{"formula": "α-cristobalite SiO2(101) at a hydroxyl coverage of 4.9 nm⁻² (one OH per silanol Si)", "case": "reaction O-SiI3* + NH3 → O-SiI2(NH2)* + HI (co-reactant's ligand exchange; following O-H* + SiI4 → O-SiI3* + HI; the grafted Si is bonded to one O of the surface), 1.63 nm² cell", "xc": "transition-state theory on HSE06-D3(BJ)//r2SCAN+rVV10 with a ωB97M-V cluster correction", "remark": "r2SCAN+rVV10 missed its lab check on barriers", "base-10 logarithm of the forward reaction rate constant (s⁻¹) from the adsorbed complex at 300 °C": 9.4, "base-10 logarithm of the forward reaction rate constant (s⁻¹) from the adsorbed complex at 400 °C": 10.1}
{"formula": "ring ligand detachment from adsorbed Ru(cyclo[CH2CHCHCHCHCH]) to form Ru* and cyclo[CH2CHCHCHCHCH]* on the mixed Al–Ru termination of RuAl(110)", "xc": "r2SCAN+rVV10//rev-vdW-DF2", "remark": "the same calculation in rev-vdW-DF2 missed its lab check; an adsorbate's ring lies on the surface, and has nearly left its metal; DFT didn't follow the whole path; the slab's lower magnetic state isn't used; further bonds break past the saddle", "reaction barrier measured from the adsorbed reactant [eV]": 1.30}
{"formula": "amorphous In-Ga-Zn oxide (In:Ga:Zn = 10:1:1)", "case": "In atom (neighbours O at 2.13, 2.15, 2.18, 2.36 and 2.41 Å; H at 1.84 Å; nearest metal In at 3.00 Å; 1.84 Å from the defect) at an O vacancy holding one H (charge -1; as H on metal; the missing O was bonded to 3 In; nearest metals In at 1.8 Å, In at 2.2 Å, In at 2.2 Å, In at 2.9 Å and In at 3.6 Å)", "xc": "r²SCAN", "remark": "such values missed their lab check, which had only other elements; a learned potential made the glass; it may ionize in a larger cell; metals trap two of the electrons, and in HSE06 such forms are almost never as stable as charge +1", "¹¹⁵In nuclear quadrupole coupling constant (C_Q) [MHz]": 152, "EFG asymmetry parameter η": 0.26}
{"formula": "parallel-aligned van der Waals bilayer of MoGe2N4 with an AbBcBbA bottom layer and a BcCaCcB top layer", "case": "sites lettered from the bottom, anions in capitals", "xc": "rev-vdW-DF2", "remark": "not checked against measurements", "Ev vs. top-surface vacuum level [eV]": -5.600, "vacuum-aligned CBM (top-side vacuum reference) [eV]": -4.748}
{"formula": "wet-chemical oxidation of the Ge-H bond in Ge(GeH3)2F-H (cluster model for Ge) with an aqueous H2O2 solution", "case": "3 further explicit waters, etchant at 1 mol/L, an alternative to the lowest path found, one-step oxidation", "xc": "ωB97M-V/C-PCM//B3LYP-D4", "remark": "this method missed its lab check; ωB97M-V's barriers for Ge and SiGe are far above those from measured etch rates", "Gibbs free energy of activation ΔG‡ at 25 °C for the greatest climb from the reactants or any previously reached minimum [kJ/mol]": 155.8}
{"formula": "bilayer GaS (parallel, AbbA BccB → AbbA CaaC sliding)", "case": "at -2% biaxial strain, sites lettered from the bottom, anions in capitals", "xc": "optB86b-vdW", "remark": "the same calculation in r2SCAN+rVV10 missed its lab check", "shear domain wall thickness in the FK model [nm]": 4.56}
{"formula": "AlH3(N(CH3)3) adsorbed on Al-terminated γ-TiAl(110) precovered with 6.6 I per nm²", "case": "1.37 nm² cell", "xc": "r2SCAN+rVV10//rev-vdW-DF2", "remark": "the same calculation in rev-vdW-DF2 missed its lab check on clean surfaces; the layer rearranges into a higher form than its reference, and a lower one may exist; it may split as it lands; may include a further rebuilding of the surface; the slab's lower magnetic state isn't used", "adsorbate binding energy (negative = attractive) [eV]": -1.33}
{"formula": "clean NiSi(010) slab (Miller indices referred to the Pnma cell with b shortest)", "case": "C atom (bonded to 3 H and C; one of 2 alike) of intact adsorbed SiH3(NEt2), coverage 0.89 per nm²", "xc": "PBEsol ΔSCF on r2SCAN+rVV10 geometries", "remark": "its lab check passed, but had no case like this; the thin slab distorts; the surface is metastable, as it has a lower form", "C 1s core-level binding energy relative to EF (calibrated against one experimental peak) [eV]": 285.07}
{"formula": "SiCl on Si-terminated NiSi2(111) with 15.6 preadsorbed Si atoms per nm²", "case": "1.15 nm² cell", "xc": "rev-vdW-DF2", "remark": "this method missed its lab check on clean surfaces; the surface itself rearranges", "E_form (ref. SiH4(g), HCl(g), H2(g)) [eV]": -0.57, "change in adsorption energy relative to the clean surface (positive = weaker binding) [eV]": 0.29}
{"formula": "gas-phase protolysis Pt(CH3)2(NH2)Cp + NH3 → Pt(CH3)(NH2)2Cp + CH4", "xc": "PBE0-D3(BJ)//ωB97X-D3(BJ)", "remark": "the same calculation in ωB97M-V missed its lab check on transition metals' reaction enthalpies", "enthalpy change from reactants to products at 298 K [kJ/mol]": 29.9}
{"formula": "bare Al(111)", "case": "surface Al atom (bonded to 8 Al, and to O of the adsorbate; 0.2 Å above the adsorbate-free surface's top heavy atom; one of 2 alike) beside reacted RuO4 (split into O3Ru (on Al) and O (on Al)), coverage 0.91 per nm²", "xc": "RPBE ΔSCF on r2SCAN+rVV10 geometries", "remark": "its lab check passed, but had no case like this; other products may be lower", "Al 2p3/2 core-level binding energy relative to EF (calibrated against one experimental peak) [eV]": 73.15, "Al 2p3/2 core-level shift with respect to the substrate line [eV]": 0.50}
{"formula": "a 5-atom Ag cluster on bare Si(100), with buckled dimers (p(2×2))", "case": "lowest form found, unreacted with the surface", "xc": "PBEsol", "remark": "the same calculation in r2SCAN+rVV10 missed its lab check; may include a change of the surface itself", "binding energy per atom relative to isolated adatoms (positive = bound) [eV]": 0.22, "ΔE for detaching one adatom to infinite separation on the surface [eV]": 0.33}
{"formula": "an O vacancy in amorphous Sn-Zn oxide (Sn:Zn = 1:1)", "xc": "r²SCAN", "remark": "a learned potential made the glass; probably too shallow; leaves out levels buried in the valence band; some of its traps are shallow in r2SCAN, and may ionise in a larger cell", "σ(occupied KS defect level) over sites, q = 0 [eV]": 0.35}
{"formula": "2×1 reconstructed Si0.5Ge0.5(100) surface, each dimer atom bearing one H, with O added at a density of 6.5 per square nanometre", "case": "recoil ejection of SiHO2 from the surface, kick along the outward normal to the group SiHO2 as a whole with ligands that it shared with its neighbours, which has 1 Si-O, 1 O-Ge and 1 O-Si bonds to the surface and whose Si lies 1.21 Å below the highest atom, 1.22 nm² cell at 0 K", "xc": "r²SCAN", "pre-recoil Si–O bond distance between the kicked species and the surface [angstrom]": 1.64, "pre-recoil O–Ge bond distance between the kicked species and the surface [angstrom]": 1.82, "pre-recoil O–Si bond distance between the kicked species and the surface [angstrom]": 1.62, "initial Si-H bond length within the group [angstrom]": 1.47, "mean r(Si-O) in the group before the kick [angstrom]": 1.62, "summed Bader atomic charges of the moiety before the momentum kick [e]": -0.63}
{"formula": "reactant complex of the gas-phase reaction Hf(MeCp)2(CH3)2 + Si(OH)2(OSiH3)2 → Hf(OSi(OH)(OSiH3)2)(MeCp)2(CH3) + CH4", "case": "singlet; second reactant: a molecular model of a geminal silanol; surface modeled: silica", "xc": "PBE0-D3(BJ)//ωB97X-D3(BJ)", "remark": "not checked against measurements", "ΔH(298 K) relative to separated reactants [kJ/mol]": -32.5}
{"formula": "bare GaN (10-10) substrate", "case": "Si atom (in H4Si2; bonded to 2 H and Si, and to N of the surface; one of 2 alike) of reacted Si2H6 (split into H4Si2 (on N) and 2 × H (on Ga)), coverage 1.01 per nm²", "xc": "r2SCAN ΔSCF on r2SCAN+rVV10 geometries", "remark": "its lab check passed, but had no case like this; other products may be lower", "Si 2p3/2 binding energy (referenced to the vacuum level of the adsorbate-free surface, calibrated to one measured line) [eV]": 106.04}
{"formula": "H-terminated 4H-SiC(000-1) (one H per surface C atom)", "case": "etch step (*Si)3CH + F2(g) → (*Si)2CHF + *SiF (F2 breaking the C-Si back bond), 0.98 nm² cell", "xc": "HSE06-D3(BJ)//r2SCAN+rVV10", "remark": "not checked against measurements; on the hexagonally stacked one of this polytype's two terraces", "energy of the product state with respect to the non-interacting reactants [eV]": -1.98}
{"formula": "self-trapped holes (a peroxide at charge +2) in amorphous In-Ga-Zn oxide (In:Ga:Zn = 2:1:2)", "case": "on atoms within a few Å of an O site at the top of the valence band, originally bonded to Zn at 1.91 Å, Zn at 1.95 Å, In at 2.04 Å, Zn at 2.22 Å, Fermi level at the conduction band minimum, against the perfect film", "xc": "r²SCAN", "remark": "a learned potential made the glass; not checked against measurements, and a related check on crystals missed; one site in one model; the holes would rather be in the valence band", "formation energy in charge state +2 [eV]": 2.73}
{"formula": "the reactant complex of the gas-phase protolysis Sn(CH3O)Cl3 + CH3OH → Sn(CH3O)2Cl2 + HCl", "case": "singlet", "xc": "r2SCAN-D4//ωB97X-D3(BJ)", "remark": "not checked against measurements", "ΔH(298 K) relative to separated reactants [kJ/mol]": -52.1}
{"formula": "amorphous In-Ga-Zn-O (In:Ga:Zn = 4:1:1)", "case": "O atom (bonded to 2 In and 1 Ga; 3.31 Å from the defect) at an O vacancy (charge +2; the missing O was bonded to 2 In and 1 Ga; nearest metals In at 2.0 Å, Ga at 2.1 Å, In at 2.7 Å, Zn at 3.1 Å and Ga at 3.1 Å)", "xc": "HSE06 on r2SCAN geometries", "remark": "such values missed their lab check; a learned potential made the glass", "¹⁷O quadrupole coupling C_Q (eQV_zz/h) [MHz]": 6.23}
{"formula": "bixbyite diindium trioxide", "sg": "Ia-3, cubic", "case": "nitrogen-on-oxygen substitution, charge -1", "xc": "r²SCAN", "N self-force constant along the softest principal axis [eV/Å²]": 13.1, "middle eigenvalue of the on-site force-constant matrix of N [eV/Å²]": 14.1, "largest eigenvalue of the on-site force-constant matrix of N [eV/Å²]": 22.6}
{"formula": "gas-phase reaction RuBr3 + NH3 → RuBr2(NH2) + HBr", "xc": "CCSD(T)//PBE0-D3(BJ)", "remark": "not checked against measurements; the program warned about an electronic state; the products need a change of spin; the barrier from the reactants' complex may be much higher", "single-step enthalpy barrier at 298 K from separated reactants [kJ/mol]": 54.0}
{"formula": "Ga-Zn-O in the amorphous phase (Ga:Zn at. ratio 1:5)", "case": "Zn atom (bonded to 4 O; 3.77 Å from the defect) at an O vacancy holding two H (charge +2; as one H on metal and a hydroxyl; the missing O was bonded to 4 Zn; nearest metals Zn at 1.9 Å, Zn at 1.9 Å, Zn at 2.3 Å, Zn at 2.9 Å and Zn at 3.1 Å)", "xc": "HSE06 on r2SCAN geometries", "remark": "such values missed their lab check; a learned potential made the glass; the sign means little, as η is near 1", "zinc-67 quadrupolar coupling C_Q [MHz]": 18.6}
{"formula": "surface reaction AlH(CH3)2Cl* → Al(CH3)2Cl* + H* over θ-CuAl2(101) (Al/Cu termination)", "xc": "harmonic transition-state theory on optB88-vdW//rev-vdW-DF2", "remark": "the same calculation in rev-vdW-DF2 missed its lab check on barriers; a bond is so stretched that an adsorbate may be little more than its pieces; no saddle was found on the path", "log10 of the forward rate constant in s⁻¹ at 200 °C": 10.3, "log10 of the forward rate constant in s⁻¹ at 300 °C": 10.9, "log10 of the forward rate constant in s⁻¹ at 400 °C": 11.3}